| crystal | system | theory | remark | stable charge across the gap of Si [e] |
|---|---|---|---|---|
| Si dangling bond (backed by three Si) with added Cl near the interface of nitrided SiO2 on Si(001) | d_int = 1.4 Å (in Si, from interface #1) | HSE06 | one site in one model; shallow levels aren't counted; a lower structure may be missing | 0.00 |